DFT results

HfTi$_{2}$Ni$_{4}$As$_{4}$ in Pm | r2SCAN | Drude plasma energy ħΩ_p 1.16 eV | root-mean-square Fermi velocity 1.95 ×10⁵ m/s | product of electrical resistivity ρ and carrier mean free path λ 77.1 ×10⁻¹⁶ Ω m² | minimum plasma frequency 1.01 eV | largest principal plasma frequency 1.28 eV | product of resistivity and electron mean free path along the most favourable axis 65.9 ×10⁻¹⁶ Ω m²
Co$_{2}$PdSe$_{6}$ in C2/m | r2SCAN+rVV10 | Drude plasma energy ħΩ_p 2.94 eV | root-mean-square Fermi velocity 4.49 ×10⁵ m/s | product of electrical resistivity ρ and carrier mean free path λ 27.2 ×10⁻¹⁶ Ω m² | minimum plasma frequency 1.73 eV | largest principal plasma frequency 3.78 eV | product of resistivity and electron mean free path along the most favourable axis 16.9 ×10⁻¹⁶ Ω m²